DFT results

According to r²SCAN+rVV10, a 3-atom Ru cluster on Mo(110) (lowest form found, unreacted with the surface) (remark: this method missed its lab check) has a binding energy per atom relative to isolated adatoms (positive = bound) of 0.06 eV, a single-atom removal energy, referenced to an isolated adatom on the surface of 0.21 eV, an E/atom above the bulk metal of 0.40 eV and a per-atom atomization energy of the supported cluster, to free atoms and the bare surface of 6.27 eV.

At the PBE0-D3(BJ) on r²SCAN+rVV10 geometries level, one triplet O2 molecule in borophosphosilicate glass with three B and two P to 14 Si (modelled as Si28B6P4O75) (at one cell's lowest site, centred 3.01 Å from the nearest atom of the undisturbed glass, closest contact O to O 2.91 Å) (remark: not checked against measurements; the glass is a bond-switching model; the search can miss sites where the gas takes an electron or reacts) shows a ΔE$_{sol}$ (free gas → dissolved state, negative if exothermic) of -0.16 eV.

At the transition-state theory with Eckart tunneling on ωB97M-V//ωB97X-D3(BJ) level, the reaction of CoCl$_2$ with SiH$_4$ to form Co(SiH$_3$)Cl and HCl in the gas phase (remark: not checked against measurements) shows a log10 of the reaction efficiency k/k$_{coll}$ at 100 °C in the high-pressure limit of -21.3, a log10 of the reaction efficiency k/k$_{coll}$ at 200 °C in the high-pressure limit of -17.2, a log10 of the reaction efficiency k/k$_{coll}$ at 300 °C in the high-pressure limit of -14.5 and a log10 of the reaction efficiency k/k$_{coll}$ at 400 °C in the high-pressure limit of -12.6.

According to rev-vdW-DF2, an adlayer of NH on Mo/Si-terminated tetragonal MoSi2(110) (1.25 nm² cell) (remark: not checked against measurements; the surface itself rearranges) has an average formation energy per adsorbate with respect to NH$_3$ and H$_2$ gases, 11.2 adsorbates/nm² of -0.10 eV.

According to DFT-r2SCAN, N on O's site in a stack of amorphous ZrO2 between TiN(001) electrodes with 5.2 more O per nm² (9.7 Å from the electrode's outer plane at interface 2, in the amorphous ZrO2, at a site bonded to 4 Zr, 8.6×10¹³ per cm²) (remark: one site in one model; the defect moves or rebonds away from this site) has a q at E$_F$ of the electrode of -1 e, a Bader electrons gained by the electrode from the defect of -0.31, a Bader charge on N of -1.70 e and a nearest-neighbour distance of the N atom (N–Zr) of 2.08 angstrom.

According to LAK on r²SCAN geometries, an O atom (bonded to 1 Ga and 2 Zn at 1.80 to 1.95 Å) in amorphous gallium-zinc oxide (1:1 Ga:Zn) (melt-quench model no. 2, without defects) (remark: such values missed their lab check; a learned potential made the glass) has a ¹⁷O C_Q of 3.98 MHz.

According to DFT (LDA), P42/nmc tetragonal ZrO$_2$, Er on 6.25% of cation sites, compensating O vacancies on 1.56% of O sites (coherent with the (001) plane of the polar phase at 0% biaxial strain, in its own most stable orientation, one SQS supercell (Zr$_{30}$Er$_2$O$_{63}$)) (remark: the same calculation in r2SCAN+rVV10 missed its lab check) has a tr(ε^S)/3 (static, relative) of 40.6, a zero-frequency out-of-plane permittivity, strain-clamped, with in-plane fourfold axis of 50.3, a lowest principal low-frequency permittivity at constant strain, electronic plus ionic of 21.6, an intermediate principal static dielectric constant (strain-clamped) of 47.1 and a highest principal component of the static clamped-strain permittivity of 53.2.

According to ωB97M-V//ωB97X-D3(BJ), dissociative electron ionization of gaseous GaH$_3$(C$_2$H$_4$) to GaH$_3$⁺ (as an ion–neutral complex), C$_2$H$_4$ and 2 electrons (remark: not checked against measurements) has a 0 K thermochemical threshold energy of 10.58 eV.

At the r²SCAN-D4/SMD//B3LYP-D4 level, the reaction of the OH⁻ ion with GeH$_2$(SiH$_3$)-H (a cluster model of SiGe) in water that breaks the Ge-H bond (direct mechanism with no adduct intermediate, 3 additional explicit waters, etchant concentration 1 mol/L) (remark: this method missed its lab check) shows a Gibbs energy change ΔG for forming the prereaction complex from the separated reactants at 25 °C of 28.8 kJ/mol, a free energy at 25 °C of the bond-cleaved intermediate with a new group on the centre, relative to the isolated reactants of 109.1 kJ/mol, a Gibbs free energy of the second transition state (H transfer) relative to the separated reactants at 25 °C of 105.5 kJ/mol and a product-complex free energy at 25 °C, referenced to the free reactants of 15.4 kJ/mol.

At the rev-vdW-DF2 level, the reaction Sc(cyclo[CCHCHCHCH])* → Sc* + cyclo[CCHCHCHCH]* on Al/Sc-terminated Al3Sc(111) precovered with 10.3 N per nm² (surface cell area 1.16 nm²) (remark: this method puts whole depositions too far uphill; the surface itself rearranges; the layer rearranges into a higher form than its reference, and a lower one may exist; may include a further rebuilding of the surface) shows an energy change of the surface reaction, each species adsorbed on its own of -0.15 eV.

According to ωB97M-V//ωB97X-D3(BJ), gaseous GeH2(SH) (name: dihydrido(sulfanyl)germanium) (remark: not checked against measurements) has an electron affinity E(optimized neutral) − E(optimized anion) of 2.07 eV.

According to HSE06 on r²SCAN+rVV10 geometries, Pca2₁ HfO$_2$ with 18.8% Sn on the cation sites (no applied stress, one quasirandom Hf$_{26}$Sn$_6$O$_{64}$ supercell, lowest-energy route found for polarity inversion of 32 f.u., path unconstrained) (remark: the saddle is unconfirmed) has a computed band-gap energy (at the transition state) of 5.63 eV.

At the LDA on r²SCAN+rVV10 geometries level, a vacancy of Pb paired with a vacancy of O at the 180° domain wall on (100) in tetragonal PbTiO3 (a and b lattice-matched to SrTiO$_3$, defect complex of charge 0 at fractional coordinates (0, 0, 0) and (-0.5, -0.5, 0) of the nonpolar parent phase, one per 65 Å² of wall, flat-wall motion imposed) (remark: not checked against measurements; the defect partly reverses its neighbours; may not be converged with the cell's length) shows an activation energy of the single wall step that crosses the defect, taken in the easier direction of 0.122 eV, an E$_b$ (wall step through the defect, harder direction) of 0.233 eV, an overall energy barrier for the domain wall to pass the defect, easier direction of 0.806 eV and an overall energy barrier for the domain wall to pass the defect, harder direction of 0.808 eV.

At the ωB97M-V//ωB97X-D3(BJ) level, dissociative electron capture by RhO yielding Rh⁻ + O in the gas phase (remark: not checked against measurements; an atom's spin-orbit lowering may be too small) shows a 0 K thermochemical threshold energy of 3.04 eV.

At the r²SCAN+rVV10 level, substitutional O on the S site in a freestanding puckered SnS monolayer (remark: the same atoms are lower as another defect; such values missed their lab check) shows a transition level ε(0/2-) measured from the VBM of 2.02 eV, a transition level ε(0/2-) measured down from the CBM of -0.15 eV and a (0/-2) charge transition level relative to the vacuum level of -2.94 eV.

At the DFT-r2SCAN level, S substituting for Si at the Σ9 (221)[1-10] symmetric tilt grain boundary in fluorite CoSi2 (one solute atom per 1.27 nm²) (remark: not checked against measurements) shows a Rice-Wang strengthening energy per solute atom (positive = strengthening, negative = embrittling), solute in its most stable site on either fracture surface of -1.20 eV, a change in ideal work of separation per area, solute in its most stable free-surface site on either side of -0.15 J/m^2 and an E$_{seg}$^FS (substitutional in bulk CoSi$_2$ → lowest-energy site on either fracture surface, negative = bound) of -2.00 eV.

According to ωB97M-V/SMD//B3LYP-D4, the aqueous oxidation of the Ge-Si bond of Ge(OH)2F-SiH3 (a cluster model of SiGe) by H2O2 (3 further explicit waters, etchant at 1 mol/L, multistep oxidation) (remark: this method missed its lab check) has a reactant complex (RC) electronic energy relative to infinitely separated reactants of -37.2 kJ/mol, an electronic energy of the first intermediate relative to the separated reactants (with the bond whole) of -26.7 kJ/mol, an electronic energy of TS2 (Ge-Si bond cleavage and H transfer) relative to the separated reactants of -14.6 kJ/mol, an electronic energy of the second intermediate relative to the separated reactants (with the bond broken and nothing in its place) of -86.9 kJ/mol, an electronic energy change from the separated reactants to transition state 3 (hydrogen transfer) of -88.3 kJ/mol and an electronic energy of the third intermediate relative to the separated reactants (with the bond broken and nothing in its place) of -101.8 kJ/mol.

According to DFT-HSE06, a Hf substitutional on Al (Hf$_{Al}$) in ScAl$_7$N$_8$ [Cm] (chemically ordered alloy, 2a site, 4 N neighbors, mean bond length 1.91 Å) has a shortest Hf–N bond length, q = +1 of 2.03 angstrom, an off-centre displacement of the Hf atom at charge +1 of 0.05 angstrom, a shortest Hf–N bond length, q = 0 of 2.06 angstrom, an off-centre displacement of the Hf atom at charge 0 of 0.19 angstrom, a shortest Hf–N bond length, q = -1 of 2.07 angstrom and an off-centre displacement of the Hf atom at charge -1 of 0.31 angstrom.

According to DFT-r2SCAN, polar orthorhombic (Pca21) Hf0.5Zr0.5O2 with Ga on 6.25% of the cation sites and compensating vacancies on 1.56% of the O sites ((001) film at -1% biaxial strain, one quasi-random Hf15Zr15Ga2O63 cell, uniform polarization reversal through the tetragonal structure) (remark: not checked against measurements) has a ΔE$_{sw}$ (switching barrier) of 51.5 meV per formula unit, a total energy change on polarization reversal with the dopant configuration frozen of 36.7 meV per formula unit and a spontaneous polarisation along c, taken as half the switched charge of 46.7 μC/cm2.

At the DFT-HSE06 level, the vacancy–Al complex (V$_{N}$–Al$_{Si}$) in β-Si$_3$N$_4$ [P6$_3$/m] (charge +1, spin 1/2, on the N site with 3 Si at a mean 1.73 Å, about Cs symmetry, nucleus: Si with 4 N at 1.72 to 1.76 Å, 2.97 Å from the atom with the most spin, mean of 2 alike) (remark: this charge is never the stable one; the isotropic part lacks core polarization) shows a ²⁹Si a$_{iso}$ of -6.88 MHz and an A$_{dip}$(²⁹Si) (A∥ = A$_{iso}$ + 2A_dip) of -0.46 MHz.

At the HSE06 on r²SCAN+rVV10 geometries level, polar orthorhombic (Pca21) Hf0.5Zr0.5O2 with Al on 6.25% of the cation sites, Ce on 3.12% of the cation sites and compensating vacancies on 1.56% of the O sites (stress-free, one quasi-random Zr15Hf14Al2CeO63 cell, lowest unconstrained path found for polarization reversal in 32 formula units) (remark: not checked against measurements) shows a ΔE$_{sw}$ (switching barrier) of 19.3 meV per formula unit.

According to PBEsol on r²SCAN+rVV10 geometries, tetragonal (P4mm) PbTiO$_3$(001) sandwiched between short-circuited Pt(001) electrodes (13 cation planes thick, ending in TiO2, fcc Pt strained to fit the film, abrupt single-domain model) (remark: the same calculation in HSE06 missed its lab check; a band edge is near the Fermi level in r2SCAN+rVV10, so carriers may spill into the film) has a conduction-band offset from the electrode Fermi level (P away from the interface) of 0.62 eV, a Schottky barrier for electrons Φ$_{Bn}$ (P toward the contact) of 0.10 eV, a hole SBH at the interface on the tail side of the polarization vector of 1.05 eV and a p-type SBH (polarization into the interface) of 1.57 eV.

At the DFT-r2SCAN level, an In atom (bonded to 5 O; 2.70 Å from the defect) at interstitial H (charge +1; as a hydroxyl; nearest metals Zn at 2.4 Å, In at 2.7 Å, In at 2.7 Å, In at 2.7 Å and Ga at 3.4 Å) in amorphous In-Ga-Zn oxide (In:Ga:Zn = 3:1:2) (remark: such values missed their lab check, which had only other elements; a learned potential made the glass) shows a nuclear quadrupole interaction constant C_Q(¹¹⁵In) of 153 MHz and a η (EFG) of 0.38.

According to ωB97M-V//PBE0-D3(BJ), gaseous ScCl (remark: spin-contaminated; a ground state's spin is unsure) has a ground-spin-state multiplicity of 1.